Within TASK, a Ge vacancy near the interface of SiO2 on Si0.75Ge0.25(110) strained to Si (8.7 Å into the Si0.75Ge0.25 from interface 1, at a site bonded to 2 Ge + 2 Si) (remark: one site in one model; shallow levels aren't counted) is found to have a most stable defect charge state with the Fermi energy at the valence-band maximum of Si0.75Ge0.25 of 0.00 e and a stable defect charge state at EF = EC of Si0.75Ge0.25 of -2 e.
a Ge vacancy near the interface of HfO2/SiO2 on Si0.75Ge0.25(001) strained to Si (4.5 Å into the Si0.75Ge0.25 from interface 4, the lower (001) face of Si0.75Ge0.25 against SiO2, at a site bonded to 1 Ge + 3 Si) was studied in HISS (remark: one site in one model; shallow levels aren't counted; a nearby site is lower; a lower state of another sort isn't counted), where its most stable defect charge state with the Fermi energy at the valence-band maximum of Si0.75Ge0.25 equals 1 e and its stable defect charge state at EF = EC of Si0.75Ge0.25 equals -2 e.